First-principles data

ordered AlP0.6As0.4 [R3m] by GGA-PBE → average volume per atom 21.9 Å³ per atom